DFT results

We ran HSE06 hybrid DFT on Mn2Ga3Se6 [C2/m] and found that its computed least direct gap is 1.59 eV.